Simulation summary

Q: What does r2SCAN+rVV10 give for ZrO2:(Al,H) in the polar Pca2₁ phase, 6.25% cation-site Al and 3.12% anion-site H (stress-free, one quasi-random Zr30Al2O62H2 cell)?
A: The CN_eff(Al) is 5.7, the average bond length lav of Al is 1.942 Å, the CN_eff(Zr) is 6.6, the average bond length lav of Zr is 2.134 Å, the CN_eff(O) is 3.3 and the average bond length lav of O is 2.121 Å.

Task: estimate the r2SCAN+rVV10 result for zinc blende Al0.67Sc0.33N with Zn on 4.17% of the cation sites and O on 4.17% of the anion sites (stress-free, one quasi-random Al30Sc16Zn2N46O2 cell).
Answer: CN_eff(Al) 4.0, average bond length lav of Al 1.908 Å, CN_eff(Sc) 4.0, average bond length lav of Sc 2.068 Å, CN_eff(Zn) 3.7 and average bond length lav of Zn 2.024 Å